DFT results

With ωB97M-V/SMD//B3LYP-D4, we obtain for the combined attack of H3PO4 and H3O⁺ on a Si(CH3)(OH)2-NHSiH3 cluster representing SiCN with Si–N bond rupture in aqueous medium (3 further explicit waters, etchant at 1 mol/L, its parts already together, associative path) (remark: this method missed its lab check; the change with temperature is unreliable; ωB97M-V's Si-N barriers are far below those from measured etch rates) a Gibbs energy barrier at 80 °C (largest rise from the reactants or any minimum reached first) of 55.1 kJ/mol, a log10 of the Eyring rate per bond in s⁻¹ (80 °C, 1 mol/L of preassociated etchant) of 4.7, a Gibbs energy barrier at 160 °C (largest rise from the reactants or any minimum reached first) of 74.1 kJ/mol and a log10 of the Eyring rate per bond in s⁻¹ (160 °C, 1 mol/L of preassociated etchant) of 4.0.

With ωB97M-V/SMD//B3LYP-D4, we obtain for the aqueous cleavage of the Si-O bond of Si-OH at a corner of the cage Si4O6, whose other corners bear H (a cluster model of SiO2) by HF (3 further explicit waters, etchant at 1 mol/L, associative path) (remark: this method missed its lab check; the change with temperature is unreliable) a Gibbs energy barrier at 80 °C (largest rise from the reactants or any minimum reached first) of 55.2 kJ/mol and a log10 of the Eyring rate per bond in s⁻¹ (80 °C, 1 mol/L of etchant) of 4.7.

With ωB97M-V/SMD//B3LYP-D4, we obtain for the aqueous cleavage of the Ge-Si bond of GeH2(SiH3)-SiH3 (a cluster model of SiGe) by HF2⁻ (4 further explicit waters, etchant at 1 mol/L, direct path with no adduct) (remark: this method missed its lab check; the change with temperature is unreliable; ωB97M-V's barriers for Ge and SiGe are far above those from measured etch rates) a Gibbs energy barrier at 80 °C (largest rise from the reactants or any minimum reached first) of 163.8 kJ/mol and a log10 of the Eyring rate per bond in s⁻¹ (80 °C, 1 mol/L of etchant) of -11.4.

Calculations on the aqueous cleavage of the Si-C bond of Si(OSiH3)(OH)2-CH3 (a cluster model of a low-k organosilicate) by H3PO4 (3 further explicit waters, etchant at 1 mol/L, direct path with no adduct) with ωB97M-V/SMD//B3LYP-D4 (remark: this method missed its lab check; the change with temperature is unreliable; a lower path may exist) yield a Gibbs energy barrier at 80 °C (largest rise from the reactants or any minimum reached first) of 192.2 kJ/mol, a log10 of the Eyring rate per bond in s⁻¹ (80 °C, 1 mol/L of etchant) of -15.6, a Gibbs energy barrier at 160 °C (largest rise from the reactants or any minimum reached first) of 209.2 kJ/mol and a log10 of the Eyring rate per bond in s⁻¹ (160 °C, 1 mol/L of etchant) of -12.3.

Calculations on Si–O bond cleavage by aqueous OH⁻ in the low-k organosilicate cluster model Si(CH3)(OH)2-OSiH3 (no further explicit waters, etchant at 1 mol/L, associative path) with ωB97M-V/SMD//B3LYP-D4 (remark: this method missed its lab check; the change with temperature is unreliable; with so few waters the barrier may be far off) yield a Gibbs energy barrier at 80 °C (largest rise from the reactants or any minimum reached first) of 57.6 kJ/mol and a log10 of the Eyring rate per bond in s⁻¹ (80 °C, 1 mol/L of etchant) of 4.3.

With ωB97M-V/SMD//B3LYP-D4, we obtain for the aqueous oxidation of the Ge-Ge bond of GeH3-GeH3 (a cluster model of germanium) by H2SO5 (3 further explicit waters, etchant at 1 mol/L, its parts already together, one-step oxidation) (remark: this method missed its lab check; the change with temperature is unreliable; B3LYP-D4 and ωB97M-V disagree, so the saddle may be misplaced; probably too high, as this functional overestimates saddles with a long O-O bond; ωB97M-V's barriers for Ge and SiGe are far above those from measured etch rates) a Gibbs energy barrier at 80 °C (largest rise from the reactants or any minimum reached first) of 162.0 kJ/mol, a log10 of the Eyring rate per bond in s⁻¹ (80 °C, 1 mol/L of preassociated etchant) of -11.1, a Gibbs energy barrier at 130 °C (largest rise from the reactants or any minimum reached first) of 169.8 kJ/mol and a log10 of the Eyring rate per bond in s⁻¹ (130 °C, 1 mol/L of preassociated etchant) of -9.1.

Calculations on H3PO4-induced splitting of Si(OSiH3)(OH)2-OSiH3 (SiO2 model cluster) at its Si–O bond under aqueous conditions (1 further explicit water, etchant at 1 mol/L, associative path) with ωB97M-V/SMD//B3LYP-D4 (remark: this method missed its lab check; the change with temperature is unreliable) yield a Gibbs energy barrier at 80 °C (largest rise from the reactants or any minimum reached first) of 94.7 kJ/mol, a log10 of the Eyring rate per bond in s⁻¹ (80 °C, 1 mol/L of etchant) of -1.1, a Gibbs energy barrier at 160 °C (largest rise from the reactants or any minimum reached first) of 113.0 kJ/mol and a log10 of the Eyring rate per bond in s⁻¹ (160 °C, 1 mol/L of etchant) of -0.7.

With ωB97M-V/SMD//B3LYP-D4, we obtain for water-induced rupture of the Si–Si bond in the model SiGe cluster Si(OH)3-Si(SiH3)(GeH3)2 in aqueous medium (3 further explicit waters, in pure water, associative path) (remark: this method missed its lab check; the change with temperature is unreliable) a Gibbs energy barrier at 80 °C (largest rise from the reactants or any minimum reached first) of 94.4 kJ/mol, a log10 of the Eyring rate per bond in s⁻¹ (80 °C, in pure water) of -1.1, a Gibbs energy barrier at 160 °C (largest rise from the reactants or any minimum reached first) of 110.0 kJ/mol and a log10 of the Eyring rate per bond in s⁻¹ (160 °C, in pure water) of -0.3.

With ωB97M-V/SMD//B3LYP-D4, we obtain for the aqueous cleavage of the Si-Si bond of SiH-Si at a corner of a ten-atom cage cut from silicon and capped with H, as on a (111) face (a cluster model of silicon) by water (helped by NH3) (3 further explicit waters, etchant at 1 mol/L, direct path with no adduct) (remark: this method missed its lab check; the change with temperature is unreliable) a Gibbs energy barrier at 80 °C (largest rise from the reactants or any minimum reached first) of 99.4 kJ/mol and a log10 of the Eyring rate per bond in s⁻¹ (80 °C, 1 mol/L of etchant) of -1.8.

Calculations on the aqueous oxidation of the Si-H bond of Si-H on the dimer of a nine-atom cage cut from Si(100) and capped with H (a cluster model of silicon) by H2SO5 (3 further explicit waters, etchant at 1 mol/L, its parts already together, one-step oxidation) with ωB97M-V/SMD//B3LYP-D4 (remark: this method missed its lab check; the change with temperature is unreliable; B3LYP-D4 and ωB97M-V disagree, so the saddle may be misplaced; probably too high, as this functional overestimates saddles with a long O-O bond) yield a Gibbs energy barrier at 80 °C (largest rise from the reactants or any minimum reached first) of 147.9 kJ/mol, a log10 of the Eyring rate per bond in s⁻¹ (80 °C, 1 mol/L of preassociated etchant) of -9.0, a Gibbs energy barrier at 130 °C (largest rise from the reactants or any minimum reached first) of 156.7 kJ/mol and a log10 of the Eyring rate per bond in s⁻¹ (130 °C, 1 mol/L of preassociated etchant) of -7.4.

Calculations on the wet-etch step in which aqueous H3O⁺ breaks the Si-Br bond of Si(SiH3)3-Br (a model cluster for silicon previously etched with a halogen) by acid hydrolysis (4 further explicit waters, etchant at 1 mol/L, associative path) with ωB97M-V/SMD//B3LYP-D4 (remark: this method missed its lab check; the change with temperature is unreliable; rough, as its top isn't a saddle; probably too high, as the hydronium must stay beside the bond) yield a Gibbs energy barrier at 80 °C (largest rise from the reactants or any minimum reached first) of 58.6 kJ/mol, a log10 of the Eyring rate per bond in s⁻¹ (80 °C, 1 mol/L of etchant) of 4.2, a Gibbs energy barrier at 160 °C (largest rise from the reactants or any minimum reached first) of 74.0 kJ/mol and a log10 of the Eyring rate per bond in s⁻¹ (160 °C, 1 mol/L of etchant) of 4.0.

Calculations on the aqueous cleavage of the Si-O bond of Si(CH3)(OH)2-OSiH3 (a cluster model of a low-k organosilicate) by HF2⁻ (2 further explicit waters, etchant at 1 mol/L, associative path) with ωB97M-V/SMD//B3LYP-D4 (remark: this method missed its lab check; the change with temperature is unreliable) yield a Gibbs energy barrier at 80 °C (largest rise from the reactants or any minimum reached first) of 64.8 kJ/mol and a log10 of the Eyring rate per bond in s⁻¹ (80 °C, 1 mol/L of etchant) of 3.3.

With ωB97M-V/SMD//B3LYP-D4, we obtain for water-induced rupture of the Si–Si bond in the model SiGe cluster SiF3-Si(SiH3)2GeH3 in aqueous medium (3 further explicit waters, in pure water, associative path) (remark: this method missed its lab check; the change with temperature is unreliable) a Gibbs energy barrier at 80 °C (largest rise from the reactants or any minimum reached first) of 81.5 kJ/mol, a log10 of the Eyring rate per bond in s⁻¹ (80 °C, in pure water) of 0.8, a Gibbs energy barrier at 160 °C (largest rise from the reactants or any minimum reached first) of 95.0 kJ/mol and a log10 of the Eyring rate per bond in s⁻¹ (160 °C, in pure water) of 1.5.

With ωB97M-V/SMD//B3LYP-D4, we obtain for Si–C bond cleavage by aqueous HF2⁻ in the low-k organosilicate cluster model Si(OH)3-CH3 (2 further explicit waters, etchant at 1 mol/L, associative path) (remark: this method missed its lab check; the change with temperature is unreliable) a Gibbs energy barrier at 80 °C (largest rise from the reactants or any minimum reached first) of 159.3 kJ/mol and a log10 of the Eyring rate per bond in s⁻¹ (80 °C, 1 mol/L of etchant) of -10.7.

With ωB97M-V/SMD//B3LYP-D4, we obtain for the hydrolysis of the Si-Si bond in SiF3-SiH2F (a cluster model of silicon) in aqueous solution (3 further explicit waters, in pure water, associative path) (remark: this method missed its lab check; the change with temperature is unreliable) a Gibbs energy barrier at 80 °C (largest rise from the reactants or any minimum reached first) of 88.8 kJ/mol, a log10 of the Eyring rate per bond in s⁻¹ (80 °C, in pure water) of -0.3, a Gibbs energy barrier at 160 °C (largest rise from the reactants or any minimum reached first) of 102.2 kJ/mol and a log10 of the Eyring rate per bond in s⁻¹ (160 °C, in pure water) of 0.6.

Calculations on the aqueous cleavage of the In-P bond of In(OH)2(H2O)-PH2 (a cluster model of InP) by OH⁻ (1 further explicit water, etchant at 1 mol/L, hydrolysis) with ωB97M-V/SMD//B3LYP-D4 (remark: this method missed its lab check; the change with temperature is unreliable; the metal has fewer neighbors than in many solids, so may react far more easily than its film; the metal may hold too few waters; with so few waters the barrier may be far off; ωB97M-V's barriers on metals are below measured ones) yield a Gibbs energy barrier at 80 °C (largest rise from the reactants or any minimum reached first) of 103.2 kJ/mol and a log10 of the Eyring rate per bond in s⁻¹ (80 °C, 1 mol/L of etchant) of -2.4.

With ωB97M-V/SMD//B3LYP-D4, we obtain for the aqueous cleavage of the Ti-O bond of Ti(OH)3-OTi(OH)3 (a cluster model of TiO2) by HF2⁻ with NH4⁺ (3 further explicit waters, etchant at 1 mol/L, its parts already together, a path on which the metal first binds the new group) (remark: this method missed its lab check; the change with temperature is unreliable; B3LYP-D4 and ωB97M-V disagree, so the saddle may be misplaced; the metal has fewer neighbors than in many solids, so may react far more easily than its film; the metal may hold too few waters; ωB97M-V's barriers on metals are below measured ones; forms with a further bridge, which can be much lower, were left out) a Gibbs energy barrier at 80 °C (largest rise from the reactants or any minimum reached first) of 60.3 kJ/mol and a log10 of the Eyring rate per bond in s⁻¹ (80 °C, 1 mol/L of preassociated etchant) of 3.9.

Calculations on the oxidation of the Si-C bond in Si(OH)2F-CH3 (a low-k organosilicate cluster model) by HO2⁻ in aqueous solution (3 further explicit waters, etchant at 1 mol/L, multistep oxidation) with ωB97M-V/SMD//B3LYP-D4 (remark: this method missed its lab check; the change with temperature is unreliable; probably too high, as this functional overestimates saddles with a long O-O bond) yield a Gibbs energy barrier at 80 °C (largest rise from the reactants or any minimum reached first) of 128.6 kJ/mol and a log10 of the Eyring rate per bond in s⁻¹ (80 °C, 1 mol/L of etchant) of -6.1.

Calculations on the aqueous cleavage of the Si-H bond of Si(SiH3)2(OH)-H (a cluster model of silicon) by acid hydrolysis with H3O⁺ (3 further explicit waters, etchant at 1 mol/L, direct path with no adduct) with ωB97M-V/SMD//B3LYP-D4 (remark: this method missed its lab check; the change with temperature is unreliable; probably too high, as the hydronium must stay beside the bond) yield a Gibbs energy barrier at 80 °C (largest rise from the reactants or any minimum reached first) of 125.6 kJ/mol, a log10 of the Eyring rate per bond in s⁻¹ (80 °C, 1 mol/L of etchant) of -5.7, a Gibbs energy barrier at 160 °C (largest rise from the reactants or any minimum reached first) of 140.3 kJ/mol and a log10 of the Eyring rate per bond in s⁻¹ (160 °C, 1 mol/L of etchant) of -4.0.

Calculations on HF2⁻ attack on a Si(OH)3-OSi(OSiH3)3 cluster representing SiO2 with Si–O bond rupture in aqueous medium (3 further explicit waters, etchant at 1 mol/L, associative path) with ωB97M-V/SMD//B3LYP-D4 (remark: this method missed its lab check; the change with temperature is unreliable) yield a Gibbs energy barrier at 80 °C (largest rise from the reactants or any minimum reached first) of 61.4 kJ/mol and a log10 of the Eyring rate per bond in s⁻¹ (80 °C, 1 mol/L of etchant) of 3.8.

With ωB97M-V/SMD//B3LYP-D4, we obtain for the aqueous oxidation of the Si-H bond of SiH(SiH3)(OH)-H (a cluster model of silicon) by peracetic acid (3 further explicit waters, etchant at 1 mol/L, multistep oxidation) (remark: this method missed its lab check; the change with temperature is unreliable) a Gibbs energy barrier at 80 °C (largest rise from the reactants or any minimum reached first) of 108.1 kJ/mol and a log10 of the Eyring rate per bond in s⁻¹ (80 °C, 1 mol/L of etchant) of -3.1.

With ωB97M-V/SMD//B3LYP-D4, we obtain for the aqueous oxidation of the Ge-Ge bond of GeH3-GeH3 (a cluster model of germanium) by H2O2 with NH3 (3 further explicit waters, etchant at 1 mol/L, its parts already together, one-step oxidation) (remark: this method missed its lab check; the change with temperature is unreliable; ωB97M-V's barriers for Ge and SiGe are far above those from measured etch rates) a Gibbs energy barrier at 80 °C (largest rise from the reactants or any minimum reached first) of 156.6 kJ/mol and a log10 of the Eyring rate per bond in s⁻¹ (80 °C, 1 mol/L of preassociated etchant) of -10.3.

With ωB97M-V/SMD//B3LYP-D4, we obtain for the aqueous cleavage of the Si-O bond of SiF-O at a corner of the cube Si8O12, whose other corners bear H (a cluster model of SiO2) by H3PO4 (3 further explicit waters, etchant at 1 mol/L, associative path) (remark: this method missed its lab check; the change with temperature is unreliable) a Gibbs energy barrier at 80 °C (largest rise from the reactants or any minimum reached first) of 88.1 kJ/mol, a log10 of the Eyring rate per bond in s⁻¹ (80 °C, 1 mol/L of etchant) of -0.2, a Gibbs energy barrier at 160 °C (largest rise from the reactants or any minimum reached first) of 106.4 kJ/mol and a log10 of the Eyring rate per bond in s⁻¹ (160 °C, 1 mol/L of etchant) of 0.1.

Calculations on aqueous H2O2/H3O⁺ oxidation of the Ge-Si bond in the SiGe model cluster GeH2(SiH3)-SiH3 (3 further explicit waters, etchant at 1 mol/L, its parts already together, one-step oxidation) with ωB97M-V/SMD//B3LYP-D4 (remark: this method missed its lab check; the change with temperature is unreliable; ωB97M-V's barriers for Ge and SiGe are far above those from measured etch rates) yield a Gibbs energy barrier at 80 °C (largest rise from the reactants or any minimum reached first) of 140.6 kJ/mol and a log10 of the Eyring rate per bond in s⁻¹ (80 °C, 1 mol/L of preassociated etchant) of -7.9.

With ωB97M-V/SMD//B3LYP-D4, we obtain for HF2⁻ attack on a Ge(SiH3)(OH)F-SiH3 cluster representing SiGe with Ge–Si bond rupture in aqueous medium (3 further explicit waters, etchant at 1 mol/L, associative path) (remark: this method missed its lab check; the change with temperature is unreliable; ωB97M-V's barriers for Ge and SiGe are far above those from measured etch rates) a Gibbs energy barrier at 80 °C (largest rise from the reactants or any minimum reached first) of 153.5 kJ/mol and a log10 of the Eyring rate per bond in s⁻¹ (80 °C, 1 mol/L of etchant) of -9.8.

With ωB97M-V/SMD//B3LYP-D4, we obtain for Hf-O bond breaking by aqueous H2O2 in the Hf(OSiH3)2(OH)-OSiH3 cluster model of Hf silicate without splitting the etchant's O-O bond (3 further explicit waters, etchant at 1 mol/L, a path on which the metal first binds the new group) (remark: this method missed its lab check; the change with temperature is unreliable; the metal has fewer neighbors than in many solids, so may react far more easily than its film; the metal may hold too few waters; ωB97M-V's barriers on metals are below measured ones; forms with a further bridge, which can be much lower, were left out) a Gibbs energy barrier at 80 °C (largest rise from the reactants or any minimum reached first) of 56.1 kJ/mol and a log10 of the Eyring rate per bond in s⁻¹ (80 °C, 1 mol/L of etchant) of 4.6.

With ωB97M-V/SMD//B3LYP-D4, we obtain for the reaction of the silicon oxynitride model cluster Si(OSiH3)2(NH2)-NHSiH3 with aqueous H2PO4⁻ to break the Si–N bond (3 further explicit waters, etchant at 1 mol/L, associative path) (remark: this method missed its lab check; the change with temperature is unreliable; probably overstates the barrier, as another protonated group would leave first; ωB97M-V's Si-N barriers are far below those from measured etch rates) a Gibbs energy barrier at 80 °C (largest rise from the reactants or any minimum reached first) of 52.4 kJ/mol, a log10 of the Eyring rate per bond in s⁻¹ (80 °C, 1 mol/L of etchant) of 5.1, a Gibbs energy barrier at 160 °C (largest rise from the reactants or any minimum reached first) of 69.8 kJ/mol and a log10 of the Eyring rate per bond in s⁻¹ (160 °C, 1 mol/L of etchant) of 4.5.

Calculations on the hydrolysis of the Si-Si bond in Si(SiH3)(OH)2-SiH3 (a cluster model of silicon) in aqueous solution (no further explicit waters, etchant at 1 mol/L, direct path with no adduct) with ωB97M-V/SMD//B3LYP-D4 (remark: this method missed its lab check; the change with temperature is unreliable) yield a Gibbs energy barrier at 80 °C (largest rise from the reactants or any minimum reached first) of 140.1 kJ/mol, a log10 of the Eyring rate per bond in s⁻¹ (80 °C, in pure water) of -7.9, a Gibbs energy barrier at 160 °C (largest rise from the reactants or any minimum reached first) of 147.7 kJ/mol and a log10 of the Eyring rate per bond in s⁻¹ (160 °C, in pure water) of -4.9.

Calculations on the aqueous cleavage of the Al-N bond of Al(OH)F(H2O)-NHAl(OH)2(H2O) (a cluster model of AlN) by OH⁻ (3 further explicit waters, etchant at 1 mol/L, hydrolysis) with ωB97M-V/SMD//B3LYP-D4 (remark: this method missed its lab check; the change with temperature is unreliable; the metal has fewer neighbors than in many solids, so may react far more easily than its film; the metal may hold too few waters; ωB97M-V's barriers on metals are below measured ones; forms with a further bridge, which can be much lower, were left out) yield a Gibbs energy barrier at 80 °C (largest rise from the reactants or any minimum reached first) of 46.8 kJ/mol and a log10 of the Eyring rate per bond in s⁻¹ (80 °C, 1 mol/L of etchant) of 5.9.

Calculations on Si-N bond cleavage in SiF3-N(SiH3)2 (silicon nitride cluster model) by CH3COOH in water (3 further explicit waters, etchant at 1 mol/L, associative path) with ωB97M-V/SMD//B3LYP-D4 (remark: this method missed its lab check; the change with temperature is unreliable; another of the molecules may react from a side branch more easily; ωB97M-V's Si-N barriers are far below those from measured etch rates) yield a Gibbs energy barrier at 80 °C (largest rise from the reactants or any minimum reached first) of 59.3 kJ/mol and a log10 of the Eyring rate per bond in s⁻¹ (80 °C, 1 mol/L of etchant) of 4.1.

With ωB97M-V/SMD//B3LYP-D4, we obtain for the aqueous oxidation of the Ge-Ge bond of Ge(OH)3-GeH3 (a cluster model of germanium) by ClO⁻ (3 further explicit waters, etchant at 1 mol/L, one-step oxidation) (remark: this method missed its lab check; the change with temperature is unreliable; only the oxidant's O transfer was searched, and its Cl transfer may be much faster; ωB97M-V's barriers for Ge and SiGe are far above those from measured etch rates) a Gibbs energy barrier at 80 °C (largest rise from the reactants or any minimum reached first) of 92.0 kJ/mol and a log10 of the Eyring rate per bond in s⁻¹ (80 °C, 1 mol/L of etchant) of -0.7.

With ωB97M-V/SMD//B3LYP-D4, we obtain for the aqueous cleavage of the Si-N bond of Si(OSiH3)3-NHSiH3 (a cluster model of silicon oxynitride) by HF2⁻ with NH4⁺ (3 further explicit waters, etchant at 1 mol/L, its parts already together, associative path) (remark: this method missed its lab check; the change with temperature is unreliable; ωB97M-V's Si-N barriers are far below those from measured etch rates) a Gibbs energy barrier at 80 °C (largest rise from the reactants or any minimum reached first) of 64.8 kJ/mol and a log10 of the Eyring rate per bond in s⁻¹ (80 °C, 1 mol/L of preassociated etchant) of 3.3.